Simulation summary

RuFeIrSi (F-43m), (110) surface, 4.2 Å film by PBEsol -> net moment 0.96 μB/atom